Computed values

* α-cristobalite SiO2(101) with 4.9 Q³ silanols/nm², C atom (in a molecule with no bond to the surface; bonded to 2 H, O and C) of intact adsorbed EtOH, adsorption density 0.61 nm⁻²: r²SCAN+rVV10 C-H bond distance 1.09 Å, C-O bond distance 1.44 Å, interatomic distance between bonded C atoms 1.51 Å, height z (z = 0 at the top heavy atom of the adsorbate-free surface) 2.5 Å